With DFT (r2SCAN), we obtain for Sc6GaS5 (C2/m) a L* of 73, a CIE a* of -3, a color parameter b* of 7 and a CIELAB chroma of 8.

With r2SCAN+rVV10 shifted to the HSE06 gap, we obtain for Na1 P1 S4 Tl2 (I-42m, No. 121) a n(0) of 2.52, a high-frequency dielectric constant of 6.33, a refractive index n (λ = 589 nm) of 2.77, a Δn(λ → ∞) of 0.061, a Δn(589 nm) of 0.087 and an E_onset (direct absorption, α = 1/μm) of 2.36 eV.

Calculations on ReBr4 (rhenium(IV) bromide) (C2/m, No. 12) with r2SCAN+rVV10 shifted to the HSE06 gap yield a n(0) of 2.69, a high-frequency dielectric constant of 7.25, a refractive index n (λ = 589 nm) of 4.39, a Δn(λ → ∞) of 0.462, a Δn(589 nm) of 3.067 and an E_onset (direct absorption, α = 1/μm) of 1.83 eV.

With r2SCAN+U, we obtain for Ba2 Co1 O6 Te1 (C2/m, No. 12) a number of electrons in occupied 5p states per Te atom of 1.2, a Te 5p-band center vs. VBM (occupied states) of -5.73 eV, a number of electrons in occupied 2p states per O atom of 5.2 and an O 2p-band center vs. VBM (occupied states) of -2.59 eV.